Calculated properties

| Crystal | Symmetry | Case | Method | Remark | Result |
|---|---|---|---|---|---|
| amorphous Hf0.5Zr0.5O2/amorphous SiO2 heterostructure | - | O atom (bonded to 2 Si at 1.71 to 1.76 Å and 1 Zr at 2.16 Å; 1.5 Å from the defect's centre; 0.7 Å into the amorphous SiO2 from the interface) at an O vacancy (charge +2; 0.3 Å into the amorphous Hf0.5Zr0.5O2 from the interface) in a stack | HSE06 ΔSCF | atoms' shifts narrowly missed their lab check; one small model of the interface; includes a wider rearrangement of the stack; atoms move off their sites; includes this model's interface dipole | core-level O 1s binding-energy shift (relative to the mean line inside the amorphous Hf0.5Zr0.5O2 without the defect) 3.73 eV |
| amorphous indium zinc oxide with an atomic In:Zn ratio of 1:1 | - | O atom (neighbours Zn at 1.98 Å (which has 5 O), In at 2.07 Å (5 O), In at 2.20 Å (6 O); 2.72 Å from the defect) at interstitial H (charge -1; as H on metal; nearest metals Zn at 1.7 Å, Zn at 1.7 Å, Zn at 2.1 Å, In at 3.4 Å and Zn at 3.5 Å) | DFT-r2SCAN | such values missed their lab check; a learned potential made the glass; usually not the lowest form at this charge; includes a lasting rearrangement of the glass | quadrupole coupling C_Q of ¹⁷O 4.10 MHz; field-gradient asymmetry η 0.71 |
| HfO2:Ti (6.25 cat%) in the monoclinic P21/c phase | - | on a (001) polar-phase template at +2% epitaxial strain, in its own energetically favored orientation, one Hf30Ti2O64 quasirandom configuration | DFT-PBEsol | not checked against measurements | energy relative to the polar Pca21 film -92.4 meV per formula unit |
| reaction Hf(N(CH3)2)4* + H* → Hf(N(CH3)2)3* + HN(CH3)2* on Hf/N-terminated HfN(100) | - | - | rev-vdW-DF2 | this method puts whole depositions too far uphill | reaction energy (each species adsorbed separately) 0.29 eV |
| H scission step SiH2OC(CH3)(CHC(CH3)(O))* → SiHOC(CH3)(CHC(CH3)(O))* + H* on the (100) facet of Ir | - | - | r2SCAN+rVV10//rev-vdW-DF2 | not checked against measurements | reaction energy (each species adsorbed separately) -1.29 eV |
| HfC | Fm-3m | Rh migration by the vacancy mechanism, on C's site, paired with a vacancy of C | DFT-r2SCAN | not checked against measurements | solute-vacancy binding energy (positive if they attract) 0.28 eV |
| α-Al2O3 | R-3c | Mg on Al's site next to Mg on Al's site, charge 0, spin 1, about Ci symmetry, nucleus: O with 2 Al at 1.84 to 1.96 Å and 2 Mg at 2.01 to 2.25 Å, with the most spin, mean of 2 alike | DFT-HSE06 | - | isotropic ¹⁷O hyperfine coupling a -21.4 MHz; axial ¹⁷O hyperfine coupling b (A∥ = a + 2b) -56.1 MHz; quadrupole coupling eQVzz/h of ¹⁷O -13.0 MHz; field-gradient asymmetry η 0.08; net spin on the atom (in its Voronoi cell) 0.724 electrons; net s spin on the atom (in its PAW sphere) 0.011 electrons |
| the reaction Ni(tmeda)Cl2* → Ni(CH3N(CH2)CH2CH2N(CH3)CH3)Cl2* + H* on Al/Ni-terminated NiAl(110) precovered with 5.5 C2H5 per nm² | - | 1.64 nm² cell, tmeda: tetramethylethylenediamine | rev-vdW-DF2 | this method missed its lab check on clean surfaces' barriers; the layer has a lower arrangement that the search missed; the search may have missed a lower arrangement of the layer; the barrier may be too low, as DFT didn't follow the whole path | activation barrier from the adsorbed reactant 1.72 eV; energy of the transition state relative to the gas-phase reactant 0.74 eV; energy of the transition state less that on the clean surface, both relative to the gas 1.01 eV |
| elemental ruthenium (Ru) | Fm-3m | [110] tensile deformation with full transverse and shear relaxation | DFT-PBEsol | - | true tensile stress (at 1% tensile strain) 5.00 GPa; true tensile stress (at 2.5% tensile strain) 11.7 GPa |
| TiN(111) with a full layer of NH in place of the next N layer | - | band of the antisymmetric Ti-N stretch of NH bonded to three Ti (mixed with the antisymmetric Ti-N stretch of N bonded to Mo and three Ti; 13 modes per cell) at the reacting site after the step N-H* + MoO2Cl2 → N-MoO2Cl* + HCl, in-plane cell area of 0.9 nm² | rev-vdW-DF2 | not checked against measurements; an idealized termination; the product may have lower forms; less sure, as it couples to atoms that were held | infrared intensity (per cell, field normal to the surface) 0.7 km/mol |
| initially bare Cu(110), then modified (added Br: 8.4 per nm²) | - | recoil ejection of Br from the surface, kick along the outward normal to the Br atom, which has 2 Br-Cu bonds to the surface and is outermost, 0.72 nm² cell at 0 K | DFT-r2SCAN | this method missed its lab check on differences between elements' cohesive energies | frozen-atom removal energy (to take neutral Br far away with every atom frozen) 2.96 eV |
| bare Al(111) slab | - | surface Al atom (bonded to 8 Al, and to O of the adsorbate; level with the adsorbate-free surface's top heavy atom; one of 2 alike) beside the adsorbed product of the step OMe* → O* + CH3* (earlier: OMe is adsorbed alone), θ = 0.91 nm⁻² | PBEsol ΔSCF on r2SCAN+rVV10 geometries | its lab check passed, but had no case like this; the product may have lower forms | core-level Al 2p3/2 binding energy (from the Fermi level, calibrated to one measured line) 73.10 eV; core-level Al 2p3/2 binding-energy shift (relative to the substrate's own line) 0.46 eV |
| Zn3MgSe4 | P-43m | P(i) defect, ordered phase of the alloy | DD-RSH-CAM | a lower state may be missing; the guest may have taken a host atom's site; this method missed its lab check | highest stable charge 3 e |
| rock-salt magnesium monoxide | - | (F(O)–Sc(Mg)) defect complex, charge 0, spin 1, about Cs symmetry, nucleus: F with 3 Mg at 1.95 to 1.98 Å and 1 Sc at 2.34 Å, part of the defect, 2.34 Å from the atom with the most spin | r2SCAN on HSE06 geometries | the ground state is unsure | net spin on the atom (in its Voronoi cell) 0.162 electrons |
| β-trisilicon tetranitride | - | (B(Si)–C(Si)) defect complex, total spin moment of 1 μB in the 0 charge state and 0 μB in the -1 charge state, with a metastable structure in the -1 charge state | HISS | the pair isn't bound at some charges; such values missed their lab check | emission width at 0 K (electron capture at charge 0) 0.70 eV; emission width at 0 K (hole capture at charge -1) 0.67 eV |
| gaseous GeFI2 | - | name: fluorodiiodogermyl radical | G0W0@ωB97X-D3(BJ)//ωB97X-D3(BJ) | not checked against measurements | binding energy of occupied level 1 (counted from the highest, with levels of like energy grouped) 9.1 eV; binding energy of occupied level 2 (counted from the highest, with levels of like energy grouped) 10.1 eV; binding energy of occupied level 3 (counted from the highest, with levels of like energy grouped) 10.4 eV; binding energy of occupied level 4 (counted from the highest, with levels of like energy grouped) 10.7 eV; binding energy of occupied level 5 (counted from the highest, with levels of like energy grouped) 10.8 eV; binding energy of occupied level 6 (counted from the highest, with levels of like energy grouped) 11.2 eV |
| bare AlN(10-10) | - | ordered monolayer of the phosphonic acid C12H27O3P (R-PO(OH)2 → RPO3H* + H*, R = dodecyl, H* on a surface anion), 3.24 molecules per nm², 1 per cell | BEEF-vdW on rev-vdW-DF2 geometries | this kind of calculation missed its lab check; such changes were mostly too negative; protons moved, so the layer isn't quite the equation's product | change in work function on coating (the step in the vacuum level, with no band bending) 0.82 eV |
| zinc-blende gallium monoarsenide | - | N(i) defect, charge +1, Cs symmetry, local vibrational mode: the 2nd highest of 3 | PBEsol at r2SCAN's lattice | the structure may be metastable in r2SCAN | harmonic wavenumber (64-site cell, one k-point) 637 cm-1 |
| InP(110) slab, initially bare, with O surface coverage of 8.2 atoms per square nanometre | - | surface area of 1.47 nm² per cell | r2SCAN+rVV10 | a rebuilt layer, which a real surface needn't reach | mean Bader charge before the modification (lifted surface In bonded to 1 O of the added atoms) 0.87 e; mean Bader charge after the modification (lifted surface In bonded to 1 O of the added atoms) 0.84 e |
| amorphous gallium zinc oxide with an atomic Ga:Zn ratio of 2:1 | - | Ga atom (bonded to 4 O; to 5 O without the defect; 2.44 Å from the defect) at interstitial H (charge +1; as a hydroxyl; nearest metals Ga at 2.4 Å, Ga at 2.6 Å, Zn at 2.6 Å, Ga at 2.6 Å and Zn at 3.2 Å) | DFT-r2SCAN | such values missed their lab check; a learned potential made the glass | quadrupole coupling C_Q of ⁷¹Ga -8.5 MHz; field-gradient asymmetry η 0.88 |
| bare Si0.5Ge0.5(100) in the p(2×2) buckled-dimer reconstruction | - | C atom (bonded to 3 H and Si; one of 2 alike) of intact adsorbed SiMe2(NMe2)2, θ = 0.82 nm⁻² | r2SCAN on r2SCAN+rVV10 geometries | one random arrangement of the alloy; at best metastable, as a reacted form is lower | Bader charge of C (ground state) -0.82 e; Bader charge of C (with the core hole, counting its charge) -1.48 e; adsorbate's gain of Bader electrons with the core hole (which overstates the charge transfer) 0.13; range of the initial-state C 1s shifts over the like atoms (highest less lowest) 0.09 eV |
| HCN* dissociation to CN* + H* over Si-terminated HfSi(210) (lattice constants b < c < a) | - | - | harmonic transition-state theory on RPBE//rev-vdW-DF2 | - | log10 of the forward rate constant in s⁻¹ (200 °C) 7.0; log10 of the forward rate constant in s⁻¹ (300 °C) 8.2; log10 of the forward rate constant in s⁻¹ (400 °C) 9.0; log10 of the backward rate constant in s⁻¹ (300 °C, per site at unit coverages) 9.1; log10 of the reaction probability per collision from the gas (300 °C) -0.9 |
| the reaction SiH2Cl2* → SiH2Cl* + Cl* on Si-terminated IrSi(011) (axes b < a < c) precovered with 2.5 CH2CHCH2 per nm² | - | 1.57 nm² cell | optB88-vdW//rev-vdW-DF2 | the same calculation in rev-vdW-DF2 missed its lab check on clean surfaces' barriers; DFT didn't follow the whole path; the clean surface's value is doubtful | energy of the transition state less that on the clean surface, both relative to the gas 0.52 eV |
| amorphous In-Ga-Zn oxide (In:Ga:Zn = 3:1:2) | - | In atom (bonded to 6 O; 2.96 Å from the defect) at interstitial H (charge -1; as a hydroxyl; nearest metals Ga at 2.3 Å, Zn at 2.6 Å, In at 2.7 Å, Ga at 2.8 Å and In at 2.8 Å) | DFT-r2SCAN | such values missed their lab check, which had only other elements; a learned potential made the glass; it may ionize in a larger cell; metals trap two of the electrons, and in HSE06 such forms are almost never as stable as charge +1 | quadrupole coupling C_Q of ¹¹⁵In -122 MHz; field-gradient asymmetry η 0.70 |
| cubic yttrium sesquioxide | Ia-3 | (Hf(Y)–O(i)) defect complex, net charge +1, at the Y lattice position having 6 O atoms 2.25 to 2.33 Å away | DFT-r2SCAN | - | Bader charge of O (one atom 4.1 Å from the defect's centre) -1.47 e; Bader charge of Y (one atom 4.5 Å from the defect's centre) 2.21 e |
| N-doped 2H-MoS2 (P63/mmc) with 1.56% of S sites substituted (5.8×10²⁰ cm⁻³) | - | bulk layered structure, periodically repeated neutral impurities, r2SCAN+rVV10 lattice of the pure host, spin-orbit coupling not included | LAK on r2SCAN+rVV10 geometries | not checked against measurements | energy of the conduction valley at K relative to the band edge (undoped host) 0.039 eV; change on doping in the energy of the conduction valley at K relative to the band edge -0.064 eV |
| molybdenum monophosphide (MoP) | P-6m2 | V_P–N complex, N at a site neighboring 6 Mo | DFT-r2SCAN | not checked against measurements | binding energy of interstitial N to the vacancy (positive if they attract, without zero-point energy) 3.52 eV; binding energy of interstitial N to the vacancy (positive if they attract, with zero-point energy) 3.60 eV |
| a single Co adatom on Ti(0001) under 1.5% of biaxial tension | - | - | transition-state theory on PBEsol | not checked against measurements; the adatom is metastable, as it's lower once it enters or rearranges the surface; functionals disagree on its spin; the prefactor is assumed, and may be tenfold off | rate per path of exchange with a surface atom (25 °C) 0.031 s⁻¹; rate per path of exchange with a surface atom (100 °C) 20 s⁻¹; rate per path of exchange with a surface atom (250 °C) 33000 s⁻¹; rate per path of exchange with a surface atom (400 °C) 2e+06 s⁻¹ |
| amorphous In-Zn oxide (In:Zn = 5:1) | - | In atom (with a share of the trapped electrons; neighbours O at 2.06, 2.13, 2.16 and 2.21 Å; nearest metal In at 3.02 Å; 2.19 Å from the defect) at an O vacancy (charge 0; the missing O was bonded to 3 In; nearest metals In at 1.8 Å, In at 1.9 Å, In at 2.2 Å, Zn at 3.4 Å and Zn at 3.5 Å) | LAK on r2SCAN geometries | such values missed their lab check, which had only other elements; a learned potential made the glass; it may ionize in a larger cell; includes a lasting rearrangement of the glass | quadrupole coupling C_Q of ¹¹⁵In 315 MHz; field-gradient asymmetry η 0.47 |
| dissociation of adsorbed SiH4 into adsorbed SiH3 and adsorbed H on the Si-terminated (011) surface of PtSi (b < a < c setting) precovered with 17.7 Pt per nm² | - | in-plane cell area 1.58 nm² | optB88-vdW//rev-vdW-DF2 | the same calculation in rev-vdW-DF2 missed its lab check on clean surfaces' barriers; a bond is so stretched that an adsorbate may be little more than its pieces; the saddle has no imaginary mode on a rigid slab | reverse activation barrier from the separately adsorbed products 1.83 eV |
| zinc-blende ZnTe | - | Ge(Zn) defect, μ_tot(q = +1) = 1 μB, μ_tot(q = 0) = 0 μB | DFT-r2SCAN | such values missed their lab check | emission width at 0 K (electron capture at charge +1) 0.15 eV; emission width at 0 K (hole capture at charge 0) 0.13 eV |
| CH3 adsorbed on Al/Cu-terminated η2-CuAl(001) (axes b < c < a) | - | - | rev-vdW-DF2 | this method missed its lab check on binding energies | harmonic free energy of adsorption at 10 Pa (200 °C) -1.28 eV; harmonic free energy of adsorption at 10 Pa (300 °C) -1.06 eV; harmonic free energy of adsorption at 10 Pa (400 °C) -0.84 eV |